Simulation summary

According to r2SCAN+rVV10, tetragonal Na2ZnSiSe4 (space group I-4, no. 82) has an E_f of -0.94 eV/atom.
At the r2SCAN level, tetragonal EuCo2Si2 (space group I4/mmm, no. 139) shows a volume of 15.3 Å^3/atom.
At the r2SCAN+U level, cubic Tl3CrF6 (space group Fm-3m, no. 225) shows a crystal density of 7.11 g/cm³ and an energy relative to competing phases of 25 meV/atom.
At the r2SCAN level, monoclinic GdBi2O4F (space group P2/m, no. 10) shows an E_f of -2.33 eV/atom.